First-principles data

crystal & space group & functional & density of states within about 0.2 eV of the Fermi level [states/eV per atom] & spin polarisation near the Fermi level [%] & largest spin moment on one atom [μB] \\
\hline
Co3 Pd2 & #166 & DFT-LDA & 1.033 & -66.98 & 1.861 \\